We ran r2SCAN meta-GGA on Mg5Ni (No. 51) and found that its electrons per atom (filled shells, Ni 3d) is 9.2 and its band centre from the Fermi level (filled shells, Ni 3d) is -1.56 eV.
We ran r2SCAN meta-GGA on SrLa2P2N6 (No. 2) and found that its electrons per atom (filled shells, N 2p) is 4.2 and its band centre from the valence band top (filled shells, N 2p) is -2.54 eV.
We ran r2SCAN meta-GGA on Mg2VPd8 (No. 12) and found that its nearest neighbours (Mg–Pd) is 2.66 Å, its nearest neighbours (V–Pd) is 2.69 Å and its nearest neighbours (Pd–Pd) is 2.72 Å.
We ran r2SCAN meta-GGA on AcCO (C2/m) and found that its hole mass (at 19° from [10−1]) is 0.76 m_e, its hole mass (at 21° from [101]) is 6.2 m_e and its hole mass (along b) is 6.5 m_e.
When YAuZn2Al (No. 44) is calculated with r2SCAN meta-GGA, the electrons per atom (filled shells, Y 4d) is 2.3, the band centre from the Fermi level (filled shells, Y 4d) is -2.25 eV, the electrons per atom (filled shells, Au 5d) is 9.6, the band centre from the Fermi level (filled shells, Au 5d) is -5.32 eV, the electrons per atom (filled shells, Zn 3d) is 9.9 and the band centre from the Fermi level (filled shells, Zn 3d) is -7.51 eV.
When TaRuIrZn (No. 216) is calculated with r2SCAN meta-GGA, the plasma frequency is 1.23 eV, the rms Fermi velocity is 3.55 ×10⁵ m/s and the resistivity times mean free path is 132 ×10⁻¹⁶ Ω m².
When Fe3Co4Rh (No. 123) is calculated with r2SCAN meta-GGA, the shear modulus is 95.2 GPa, the Young's modulus is 247 GPa, the Poisson ratio is 0.30, the density is 8.94 g/cm³, the hydrostatic bulk modulus is 201 GPa and the universal anisotropy index is 1.5.
When In3Sn2Bi (P21/m) is calculated with r2SCAN meta-GGA, the absorption of a small sphere in water (400 to 700 nm) is 5.9 μm²/μm³ and the absorption of a small sphere in water (700 to 1350 nm) is 1.8 μm²/μm³.